[diffusion Monte Carlo on cohesion (with LDA's fixed nodes)] AlSbO4 [P-421m]: cohesive energy E_coh from diffusion quantum Monte Carlo = 5.30 eV/atom
[diffusion Monte Carlo on cohesion (with LDA's fixed nodes)] cubic zirconium oxysulfide: cohesive energy E_coh from diffusion quantum Monte Carlo = 6.69 eV/atom
[diffusion Monte Carlo on cohesion (with LDA's fixed nodes)] SrAlC₂ [No. 166]: cohesive energy E_coh from diffusion quantum Monte Carlo = 5.22 eV/atom
[diffusion Monte Carlo on cohesion (with LDA's fixed nodes)] Sr₂MgP₂ [No. 36]: cohesive energy E_coh from diffusion quantum Monte Carlo = 3.51 eV/atom
[diffusion Monte Carlo on cohesion (with LDA's fixed nodes)] MgBe8C3N2 [P-3m1]: cohesive energy E_coh from diffusion quantum Monte Carlo = 4.98 eV/atom
[diffusion Monte Carlo on cohesion (with LDA's fixed nodes)] Cs7(CN)Cl6 [P1]: cohesive energy E_coh from diffusion quantum Monte Carlo = 3.59 eV/atom
[diffusion Monte Carlo on cohesion (with LDA's fixed nodes)] ScZr₃O₃N₃ [No. 148]: cohesive energy E_coh from diffusion quantum Monte Carlo = 7.20 eV/atom
[diffusion Monte Carlo on cohesion (with LDA's fixed nodes)] Li₆NI₃ [No. 225]: cohesive energy E_coh from diffusion quantum Monte Carlo = 2.87 eV/atom